Simulation summary

Calculations on Cu2AsF in P21 with r2SCAN+rVV10 yield a V/N of 16.3 Å³/atom.
Calculations on MgAg4Bi2 in C2/m with r2SCAN+rVV10 yield a net spin moment of 0.00 μB per atom.
With DFT (r2SCAN), we obtain for Y2MnNi2 in Cmce a mass density of 6.15 g/cm^3, an energy above the convex hull of competing phases of 14 meV per atom, an E_coh per atom of 4.45 eV/atom and a N(EF) of 0.69 per eV per atom.
With DFT (r2SCAN), we obtain for the (011) surface of La2Mo2O9 in P1 a γ_surf of 0.59 J/m2.
Calculations on Hf3Se4 in Pnnm with r2SCAN+rVV10 yield a net spin moment of 0.00 μB per atom.
Calculations on CaFe8In4V2O24 in C2/m with r2SCAN+U yield an energy gain ΔE of the spin-spiral (SS) state vs. the lowest collinear state of 11.4 meV per magnetic atom, a spin-spiral period length 2π/q of 11 angstrom, a deviation from collinearity of the nearest mutually rotated spins in the spin spiral of 77 deg and a spin-spiral rotation angle per unit length of 333 ° per nm.
Calculations on ScCoPd2 in P4/mmm with DFT-PBEsol yield a highest magnetic moment on any atom of 1.53 μ_B, a spontaneous magnetization of 0.31 T, a magnitude of the spin polarization at the Fermi level of 81 % and an energy of the lowest non-ferromagnetic order relative to the ferromagnetic state of 62 meV per magnetic atom.
Calculations on BaV4O10·4H2O in P-1 with r2SCAN+U yield a heat of formation of -1.94 eV/atom.